compound & case & method & remark & shortest bond length C-C [Å] & longest bond length C-C [Å] & bond length C-Ru [Å] & bond length C-Ru (to the surface) [Å] & height above the adsorbate-free surface's top heavy atom [Å] \\
\hline
bare RuAl(110) & C atom (in C12H13Ru; bonded to 2 C and Ru, and to Ru of the surface) of reacted (benzene)(1,3-cyclohexadiene)ruthenium (split into C12H13Ru (on Al and Ru) and H (on Ru)), coverage 1.00 per nm² & r2SCAN+rVV10 & other products may be lower & 1.43 & 1.45 & 2.27 & 2.08 & 1.9 \\